Simulation summary

La3CoPbO8 in Cmcm by PBE+U => atomic volume 15.8 Å³/atom
Ga<sub>2</sub>In<sub>3</sub>PAs<sub>4</sub> in R3m by PBE+D3(BJ) => atomic volume 26.0 Å³/atom